Simulation summary

| Compound | Symmetry | Method | Remark | Heat of formation [eV atom⁻¹] |
|---|---|---|---|---|
| SnHgS$_{2}$ | P4/mmm, no. 123 | DFT-PBEsol | - | -0.28 |
| RbZn$_{2}$BO$_{3}$F$_{2}$ | R32, no. 155 | PBEsol+D3 | doubtful: it includes the strain energy of another functional's geometry | -2.20 |